Simulation summary

LDA predicts that the (110) facet of zinc-blende NbN (11.8 Å film) (remark: doubtful: it includes the strain energy of another functional's geometry) has a surface energy per unit area of 1.22 J/m². PET-OMat-S (machine-learned potential) predicts that the (010) facet of HfZrN₂ in C2/m (7.9 Å film) has a surface energy per unit area of 1.95 J/m². MACE-MPA-0+D3(BJ) (machine-learned potential) gives the (112̄0) facet of PbCdSSe in R3m (6.1 Å film) a surface energy per unit area of 0.55 J/m². rigid-ion Morse (force field) gives the (010) facet of baddeleyite (ZrO₂) (5.2 Å film) (remark: doubtful: the cell's symmetry or starting geometry may have kept it from a lower structure) a surface energy per unit area of 3.77 J/m². Experiment gives ZrO2 (monoclinic, P21/c) a mean surface energy of 2.9 J/m² (surface enthalpy, hydrated surface, averaged over facets, calorimetry on nanoparticles).